r2SCAN+rVV10 with HSE06 band edges gives I vacancy in Cs2TeI6 [Fm-3m] an unpaired electron number in the q = +1 state of 0.00, an unpaired electron number in the q = 0 state of 1 and an unpaired electron number in the q = -1 state of 0.00. r2SCAN+rVV10 predicts that TiTaBi [P4/nmm] has a formation energy from the elements of -0.12 eV per atom. DFT-HSE06 gives oxygen substituting for nitrogen (O_N) in Ba4TiN4 [P-1] (on the 2i (0.46, 0.18, 0.13) site) a (+/0) defect level above the top of the valence band of 1.25 eV and a (+/0) defect level below the bottom of the conduction band of 0.42 eV. DFT-r2SCAN predicts that a Li3RhH6(001) slab [Pnma] (outermost layer H, subsurface half a plane of Li and 2 H, from the bulk band edges) has an E_vac − E_VBM of 5.59 eV. DFT-r2SCAN predicts that a Zr2Co3Sn2(0001) slab [R3m] (outermost layer Sn, subsurface Co and, on the other side, outermost layer Zr, subsurface Co and Sn) has a surface energy averaged over both terminations of 1.60 J/m² and an average of the principal surface stresses (mean of both faces, tension positive) of 1.2 N/m. DFT-r2SCAN gives the (010) surface of ScTi4N5 [Immm] (ending in ScTi4N5 over ScTi4N5) a workfunction of 2.61 eV. DFT-r2SCAN predicts that Re on W's site next to a vacancy of Se in 2H-WSe2 [P63/mmc] has a lowest energy found at a separation of 4.14 Å relative to the nearest-neighbor pair (charge state +1) of 0.05 eV, a lowest energy found at a separation of 4.81 Å relative to the nearest-neighbor pair (charge state +1) of 0.01 eV and a lowest energy found at a separation of 5.28 Å relative to the nearest-neighbor pair (charge state +1) of -0.01 eV. DFT-HSE06 predicts that Hf on In's site next to Ti on In's site in bixbyite In2O3 [Ia-3] (remark: shallow levels aren't counted) has a q (only stable state) of 2 e. DFT-r2SCAN predicts that a vanadium antimonate(100) slab [I41md] (outermost layer O, subsurface VSbO2, from the bulk band edges) has an E_vac − E_VBM of 5.36 eV. DFT-HSE06 predicts that the complex formed by aluminum substituting for gallium and hafnium substituting for gallium (Al_Ga–Hf_Ga) in β-gallium sesquioxide (remark: shallow levels aren't counted) has a q (only stable state) of 1 e. r2SCAN with HSE06 band edges gives the indium vacancy (V_In) in In6TeO12 [R-3] (remark: further charges may be stable) a zero-phonon energy for hole capture at a centre of charge 0 of 1.76 eV and a reorganization energy for hole capture by the q = 0 defect of 1.44 eV. r2SCAN with HSE06 band edges predicts that Sn on Si's site in SrSnSi3O9 [P-6c2] has a (0/-) defect level above the top of the valence band of 4.98 eV, a (0/-) defect level below the bottom of the conduction band of 0.75 eV, a (-/2-) defect level above the top of the valence band of 5.00 eV and a (-/2-) defect level below the bottom of the conduction band of 0.73 eV. DFT-r2SCAN predicts that the (101) surface of chalcopyrite TlCuS2 [I-42d] (ending in half a plane of S over Tl) has a surface energy σ of 0.42 J/m². DFT-r2SCAN gives a SrMgIn3(112) slab [I-4m2] (outermost layer In, subsurface SrMgIn) a surface energy σ of 0.65 J/m². DFT-HSE06 predicts that Al vacancy in ScAl3N4 [Cm] (site 2a at 0.24 0 0.9) has a (3+/2+) defect level above the top of the valence band of 1.17 eV, a (3+/2+) defect level below the bottom of the conduction band of 3.86 eV, a (0/-) defect level above the top of the valence band of 1.76 eV, a (0/-) defect level below the bottom of the conduction band of 3.27 eV, a (-/2-) defect level above the top of the valence band of 2.10 eV and a (-/2-) defect level below the bottom of the conduction band of 2.93 eV. DFT-r2SCAN predicts that the (20-1) surface of monoclinic GaAlO3 [C2/m] (ending in half a plane of Al over 2 O, from the bulk band edges) has an E_vac − E_VBM of 7.67 eV.